- (001)-oriented FeB-type SiTi surface [No. 62], 9.9 Å thick film: DFT (PBEsol) WF 4.1 eV
- CuPt-ordered In2AsSb [R3m], Ga substituting for In (next to 3 As and 1 Sb), 1 in 14: DFT (PBEsol) average DOS within approximately ±0.4 eV of the Fermi level 0.064 states/eV per atom
- trigonal S4TaW [No. 164], neutral tungsten vacancy (V_W), supercell size: 36 atoms: PBE+D3(BJ) average DOS within approximately ±0.4 eV of the Fermi level 0.372 states/eV per atom
- rhombohedral Li2MgMn3O8 [No. 166], neutral antisite magnesium on the manganese sublattice (Mg_Mn), supercell size: 56 atoms: DFT (PBE) average outward movement of the atoms coordinating the defect site 0.143 angstrom, maximum displacement of a host atom from its unrelaxed position 0.163 angstrom
- OPb2S, nanosheet: RPBE ionization potential 3.7 eV
- rhombohedral GaInO3 [No. 148]: DFT (PBE) calculated E_gap 1.7 eV [measured: GaInO3 (β-Ga2O3 type, C2/m): band gap = 3.3 eV (approximate)]
- (111)-oriented cubic Cl6Rb2Sb surface [No. 225], 5.8 Å thick film: r2SCAN meta-GGA γ_surf 0.1 J/m²
- o-O5P2, neutral oxygen vacancy (V_O) (site 2 of 3), in the phosphorus-rich limit, using a cell of 42 atoms: DFT (PBEsol) E_f 1.5 eV
- trigonal C3Si2Ta [No. 156], antimony-for-tantalum substitution (Sb_Ta), site fraction 1/4: DFT (PBE) average DOS within approximately ±0.4 eV of the Fermi level 0.317 states/eV per atom
- (110)-oriented zinc blende Sn0.5Ge0.5 surface, slab thickness 8.8 Å, H-passivated: DFT (PBE) centre-to-centre vertical distance between the film's highest and lowest atoms other than hydrogen 6.486 angstrom, d_min (non-H atoms only) 2.658 angstrom
- orthorhombic B4CoMn [No. 25], aluminum-for-cobalt substitution (Al_Co), site fraction 1/4: DFT (PBEsol) a-axis length 2.787 angstrom, b-axis lattice constant 4.413 angstrom, c 3.795 angstrom, mean distance between the dopant and its 8 nearest neighbours 2.168 angstrom, ΔV/V (per-atom volumes) 2.334 %
- orthorhombic ordered In0.5Ga0.5As [No. 26]: r2SCAN meta-GGA (remark: doubtful: it includes the strain energy of another functional's geometry) ΔH_f -0.4 eV per atom
- galena (PbS) [No. 225], (110) surface plane, 8.5 Å thick film: DFT (PBE) average nearest-neighbor distance 2.753 angstrom, film thickness measured between the outermost atomic centers 6.472 angstrom, closest atom–atom distance 2.748 angstrom
- O2Ti(B) [No. 12], (100) surface plane, 5.8 Å thick film: DFT (PBEsol) γ_surf 0.5 J/m² [measured: TiO2 (rutile, P42/mnm): mean surface energy = 2.2 J/m² (calorimetry)]
- tetragonal IrLaSi3 [No. 107], aluminum-for-silicon substitution (Al_Si) (5-fold site), dopant: Al, 6.67%: r2SCAN meta-GGA a-axis length 4.295 angstrom, c 9.905 angstrom, mean distance between the dopant and its 5 nearest neighbours 2.633 angstrom, ΔV/V (per-atom volumes) 0.678 %
- (001)-oriented orthorhombic Ag2Al2Cu surface [No. 71], 20.4 Å thick film: DFT (PBE) γ_surf 1.2 J/m²